Calculated properties

According to r2SCAN, Sr2TiIrO6 (space group C2/m) (on the lattice of Sr2HfIrO6) has an avg. NN distance rNN of 2.146 angstrom and a mean distance between the titanium site and the 6 closest atoms of 1.990 angstrom.

At the r2SCAN level, Ti3Al (space group P63/mmc) (+2.4% biaxial strain in the (10-10) plane, other dimensions held) shows an avg. NN distance rNN of 2.844 angstrom, a minimum first-shell distance around Al of 2.878 angstrom and a largest Al–ligand distance in the first coordination shell of 2.942 angstrom.

At the HSE06 level, Ba2GeTe3 (space group P-3m1) (on the lattice of Ba2SnTe3) shows an avg. NN distance rNN of 3.363 angstrom and a mean distance between the germanium site and the 6 closest atoms of 3.202 angstrom.

According to HSE06, Cr1 F5 Mg1 (space group C2/c) (in the MnCrF5 lattice) has an avg. NN distance rNN of 1.936 angstrom and a mean distance between the magnesium site and the 7 closest atoms of 2.224 angstrom.